First-principles data

compound  system  method  remark  donor ionisation energy (E_C − E_D) [eV]  deepest defect energy level (above the VBM or below the CBM, whichever is closer) [eV]
β-bismuth tetratitanate  Li interstitial  a hydrogen-like model (on r2SCAN's band mass)  a hydrogen-like estimate  0.00  0.00